Q: What does r2SCAN give for Cu_Ga in gallium arsenide (defect charge of -2)?
A: The Cu–As distance to the 4 nearest As neighbors is 2.35 Å and the stretching force constant between copper and each of its 4 nearest arsenic atoms is 4.5 eV/Å².